Simulation summary

Q: What does r2SCAN+rVV10 give for C18H14Cl2CoN2 (P2/c)?
A: The Bader volume averaged over N sites is 13.2 Å^3, the Bader volume averaged over H sites is 5.8 Å^3, the Bader volume averaged over Co sites is 11.9 Å^3, the Bader volume averaged over C sites is 10.5 Å^3 and the Bader volume averaged over Cl sites is 33.3 Å^3.

Task: estimate the DFT (r2SCAN) result for Al5CuPt6 (Immm).
Answer: Bader volume averaged over Pt sites 22.3 Å^3, Bader volume averaged over Cu sites 11.5 Å^3 and Bader volume averaged over Al sites 5.0 Å^3

Task: estimate the DFT (r2SCAN) result for Bi2Ir2O7 (Fd-3m).
Answer: Bader volume averaged over Bi sites 16.4 Å^3, Bader volume averaged over Ir sites 12.8 Å^3 and Bader volume averaged over O sites 11.4 Å^3

Q: What does r2SCAN+rVV10 give for IrBiTe (P2_1/c)?
A: The Bader volume averaged over Bi sites is 25.0 Å^3, the Bader volume averaged over Ir sites is 21.8 Å^3 and the Bader volume averaged over Te sites is 26.1 Å^3.

Task: estimate the r2SCAN+rVV10 result for PdAsSe3 (P2_1/m).
Answer: Bader volume averaged over Pd sites 16.1 Å^3, Bader volume averaged over As sites 17.6 Å^3 and Bader volume averaged over Se sites 24.6 Å^3

Task: estimate the DFT (r2SCAN) result for Pt3CoZr2Si4 (P-4m2).
Answer: Bader volume averaged over Zr sites 13.9 Å^3, Bader volume averaged over Co sites 12.1 Å^3, Bader volume averaged over Pt sites 23.5 Å^3 and Bader volume averaged over Si sites 11.2 Å^3

Task: estimate the r2SCAN+rVV10 result for SnInNaSe4 (I-4).
Answer: Bader volume averaged over Na sites 10.6 Å^3, Bader volume averaged over In sites 20.4 Å^3, Bader volume averaged over Sn sites 21.6 Å^3 and Bader volume averaged over Se sites 40.5 Å^3

Task: estimate the DFT (r2SCAN) result for Mo2W (Cmcm).
Answer: Bader volume averaged over W sites 16.6 Å^3 and Bader volume averaged over Mo sites 15.3 Å^3

Q: What does DFT (r2SCAN) give for LaCo2AsN (Cmcm)?
A: The Bader volume averaged over La sites is 18.6 Å^3, the Bader volume averaged over Co sites is 11.9 Å^3, the Bader volume averaged over As sites is 18.5 Å^3 and the Bader volume averaged over N sites is 12.1 Å^3.

Task: estimate the r2SCAN+rVV10 result for HfMnSr2Se5 (Cmc2_1).
Answer: Bader volume averaged over Sr sites 19.2 Å^3, Bader volume averaged over Mn sites 14.1 Å^3, Bader volume averaged over Hf sites 13.6 Å^3 and Bader volume averaged over Se sites 33.2 Å^3

Task: estimate the DFT (r2SCAN) result for Zn5MnSc6 (Immm).
Answer: Bader volume averaged over Sc sites 12.5 Å^3, Bader volume averaged over Mn sites 25.2 Å^3 and Bader volume averaged over Zn sites 24.9 Å^3

Task: estimate the r2SCAN+rVV10 result for Cu2BaCs2Cl6 (C2/m).
Answer: Bader volume averaged over Cs sites 40.2 Å^3, Bader volume averaged over Ba sites 27.1 Å^3, Bader volume averaged over Cu sites 15.7 Å^3 and Bader volume averaged over Cl sites 34.5 Å^3

Task: estimate the DFT (r2SCAN) result for InCuPdBa (R3m).
Answer: Bader volume averaged over Ba sites 30.5 Å^3, Bader volume averaged over Pd sites 26.1 Å^3, Bader volume averaged over Cu sites 20.3 Å^3 and Bader volume averaged over In sites 26.2 Å^3

Q: What does DFT (r2SCAN) give for CrBAsO (Pmc2_1)?
A: The Bader volume averaged over Cr sites is 13.2 Å^3, the Bader volume averaged over B sites is 4.7 Å^3, the Bader volume averaged over As sites is 19.1 Å^3 and the Bader volume averaged over O sites is 11.2 Å^3.

Q: What does r2SCAN+U give for FeBaBP2O9 (P-1)?
A: The Bader volume averaged over Ba sites is 23.9 Å^3, the Bader volume averaged over Fe sites is 7.9 Å^3, the Bader volume averaged over B sites is 1.2 Å^3, the Bader volume averaged over P sites is 2.8 Å^3 and the Bader volume averaged over O sites is 14.7 Å^3.

Task: estimate the DFT (r2SCAN) result for Ca5Sr (Cmmm).
Answer: Bader volume averaged over Sr sites 32.3 Å^3 and Bader volume averaged over Ca sites 47.9 Å^3

Q: What does r2SCAN+U give for Li3UO4 (I4/mmm)?
A: The Bader volume averaged over Li sites is 3.1 Å^3, the Bader volume averaged over U sites is 15.2 Å^3 and the Bader volume averaged over O sites is 14.8 Å^3.

Q: What does r2SCAN+U give for Ba3FeB3O9 (R-3)?
A: The Bader volume averaged over Ba sites is 23.0 Å^3, the Bader volume averaged over Fe sites is 7.7 Å^3, the Bader volume averaged over B sites is 1.6 Å^3 and the Bader volume averaged over O sites is 14.6 Å^3.

Task: estimate the DFT (r2SCAN) result for MgBi2O4 (P4_2/mbc).
Answer: Bader volume averaged over Bi sites 24.3 Å^3, Bader volume averaged over Mg sites 4.7 Å^3 and Bader volume averaged over O sites 14.9 Å^3

Task: estimate the DFT (r2SCAN) result for Rh2VSi (I4/mmm).
Answer: Bader volume averaged over Rh sites 15.7 Å^3, Bader volume averaged over V sites 9.0 Å^3 and Bader volume averaged over Si sites 12.1 Å^3

Q: What does r2SCAN+U+rVV10 give for Np2MnCl8 (C2/m)?
A: The Bader volume averaged over Mn sites is 11.6 Å^3, the Bader volume averaged over Np sites is 20.0 Å^3 and the Bader volume averaged over Cl sites is 28.5 Å^3.

Task: estimate the r2SCAN+U result for MoYBa2O6 (I4/mmm).
Answer: Bader volume averaged over Ba sites 22.9 Å^3, Bader volume averaged over Y sites 11.8 Å^3, Bader volume averaged over Mo sites 9.1 Å^3 and Bader volume averaged over O sites 13.7 Å^3

Task: estimate the DFT (r2SCAN) result for Zr6MnBi2 (P-62m).
Answer: Bader volume averaged over Zr sites 19.0 Å^3, Bader volume averaged over Mn sites 23.8 Å^3 and Bader volume averaged over Bi sites 33.0 Å^3

Q: What does DFT (r2SCAN) give for ZnPd4Mg3 (I4/mmm)?
A: The Bader volume averaged over Mg sites is 5.4 Å^3, the Bader volume averaged over Pd sites is 23.1 Å^3 and the Bader volume averaged over Zn sites is 12.8 Å^3.

Task: estimate the DFT (r2SCAN) result for Ca4AcO(BO3)3 (Cm).
Answer: Bader volume averaged over Ca sites 12.1 Å^3, Bader volume averaged over Ac sites 21.3 Å^3, Bader volume averaged over B sites 1.7 Å^3 and Bader volume averaged over O sites 16.4 Å^3

Task: estimate the DFT (r2SCAN) result for Mn2Sc6Sb (Immm).
Answer: Bader volume averaged over Sc sites 15.8 Å^3, Bader volume averaged over Mn sites 29.6 Å^3 and Bader volume averaged over Sb sites 41.7 Å^3

Task: estimate the DFT (r2SCAN) result for Rh7B3 (P63mc).
Answer: Bader volume averaged over Rh sites 13.8 Å^3 and Bader volume averaged over B sites 6.3 Å^3

Q: What does DFT (r2SCAN) give for Zn2K2Si8O19 (C2)?
A: The Bader volume averaged over K sites is 19.8 Å^3, the Bader volume averaged over Zn sites is 10.9 Å^3, the Bader volume averaged over Si sites is 2.7 Å^3 and the Bader volume averaged over O sites is 17.5 Å^3.

Task: estimate the DFT (r2SCAN) result for NaGeTaO5 (C2/c).
Answer: Bader volume averaged over Na sites 8.8 Å^3, Bader volume averaged over Ge sites 7.8 Å^3, Bader volume averaged over Ta sites 8.9 Å^3 and Bader volume averaged over O sites 15.5 Å^3

Q: What does DFT (r2SCAN) give for Ga2La3Ge4 (C2/m)?
A: The Bader volume averaged over La sites is 23.7 Å^3, the Bader volume averaged over Ga sites is 21.5 Å^3 and the Bader volume averaged over Ge sites is 25.1 Å^3.

Task: estimate the r2SCAN+rVV10 result for TaCo2S3 (P2_1/m).
Answer: Bader volume averaged over Co sites 11.4 Å^3, Bader volume averaged over Ta sites 12.4 Å^3 and Bader volume averaged over S sites 23.3 Å^3

Q: What does r2SCAN+rVV10 give for CdCeI6 (P-31m)?
A: The Bader volume averaged over Ce sites is 20.1 Å^3, the Bader volume averaged over Cd sites is 18.5 Å^3 and the Bader volume averaged over I sites is 48.4 Å^3.